Compound	Space group	Case	Theory	Lowest optical phonon at the zone centre (negative if imaginary) [cm⁻¹]
monoclinic C6H4BCl3N2Se	C2/m	under an applied pressure of 4.5 GPa	rVV10	71.77
rhombohedral Zr2V2C3N	R-3m	-	PBEsol	129.8
rhombohedral Pd3InSn2Sb6	R-3	-	MACE-MPA-0 (machine-learned potential)	38.84
orthorhombic CdZn3Se2Te2	Pmm2	-	PET-OMat-S+D3(BJ) (machine-learned potential)	35.30
Ag9Cu	C2/m	-	PET-OMat-S (machine-learned potential)	50.96
C20H12N4S4	C2/c	at 1 GPa	rVV10	31.35
Mg4IrPtIn2	P-6m2	-	PBEsol	53.91
monoclinic Ni2AgSn6	C2/m	-	SevenNet-l3i5 (machine-learned potential)	43.13
tetragonal Ge9Sn	I-4	-	GFN1-xTB (tight binding)	68.85
rhombohedral HfMo3C2N2	R-3m	-	PET-OMat-S (machine-learned potential)	-89.90
monoclinic Nb5Au	C2/m	-	PET-MAD-S 1.6 (machine-learned potential)	91.91
C20H8Cl4N2	P21/c	-	CHGNet 0.3.0+D3(BJ) (machine-learned potential)	12.95